Computed values

Pb₇GeO₈ (space group Cm, no. 8); PW91 (remark: doubtful: it includes the strain energy of another functional's geometry); energy of formation: -1.07 eV/atom
IrCo (space group P-3m1, no. 164); PBE (remark: doubtful: it includes the strain energy of another functional's geometry); energy of formation: 0.07 eV/atom
Cs2K4Ni2O5 (space group P42/mnm); PBE+U; energy of formation: -1.29 eV/atom
SnSO₅ (space group Pnma, no. 62); SevenNet-0 (machine-learned potential); energy of formation: -1.30 eV/atom
NaCuH2S2 (space group C2); PBE; energy of formation: -0.38 eV/atom
Fe₄NbY (space group F-43m, no. 216); PBEsol; energy of formation: -0.08 eV/atom
Nb₄O₅S₅ (space group P-1, no. 2); PBE; energy of formation: -1.57 eV/atom
ZrSiO₄ (space group P2₁/c, no. 14); r2SCAN; energy of formation: -3.14 eV/atom; vs experiment: ZrSiO4 (zircon, I41/amd): formation enthalpy -2034.2 kJ/mol, or -3.5138 eV/atom (298.15 K)
InCu2 (space group P-3m1); vdW-DF-cx; energy of formation: 0.29 eV/atom; vs experiment: InCu2 (η, P63/mmc): formation enthalpy -24 kJ/mol
TaSiGe₂ (space group R3m, no. 160); PBE (remark: doubtful: it includes the strain energy of another functional's geometry); energy of formation: 0.60 eV/atom
SnMn₃N (space group P-4m2, no. 115); PBE (remark: doubtful); energy of formation: -0.12 eV/atom
ordered Hf₀.₅Ti₀.₅S₁.₇₅Se₀.₂₅ (space group Cm, no. 8); PBEsol; energy of formation: -1.43 eV/atom
ZnCaO₂ (space group P-4m2, no. 115); SevenNet-0 (machine-learned potential); energy of formation: -2.11 eV/atom
NaAuClI (space group Pmm2); PBE+D3(BJ); energy of formation: -0.83 eV/atom
TaFeTe₄ (space group P2/m, no. 10); LDA (remark: doubtful: it includes the strain energy of another functional's geometry); energy of formation: -0.07 eV/atom
ScGaO₃ (space group R3c, no. 161); MACE-MPA-0+D3(BJ) (machine-learned potential); energy of formation: -2.89 eV/atom